Calculated properties

formula; system; method; remark; result
α-cristobalite SiO2(101) with 4.9 Q³ silanols/nm²; "C atom (in C8H17CoN2; bonded to 3 H and C; C-C 1.50 Å) of the adsorbed product of the step O-H* + Co(iPr-amd)2 → O-Co(iPr-amd)* + HiPr-amd (iPr-amd = N,N'-diisopropylacetamidinato), coverage 0.61 per nm²"; HSE06 ΔSCF on r²SCAN+rVV10 geometries; "not checked against measurements; the product may have lower forms"; C 1s BE shift from C with 4 bonded H neighbors in CH4 vapor 0.13 eV
fluorinated monoclinic HfO2(-111), with 18.3 F per nm²; "C atom (bonded to 3 H and N; one of 2 alike) of intact adsorbed HNMe2, coverage 0.76 per nm²"; r²SCAN ΔSCF on r²SCAN+rVV10 geometries; "not checked against measurements; the surface is metastable, as it has a lower form; a bond of the surface opens"; "C 1s CLS referenced to C bonded to 3 H and N in free HNMe2 molecule 0.22 eV; initial-state part of the C 1s shift (relative to C bonded to 3 H and N in gaseous HNMe2) 1.48 eV; final-state (screening) part of the C 1s shift (relative to C bonded to 3 H and N in gaseous HNMe2) -1.26 eV"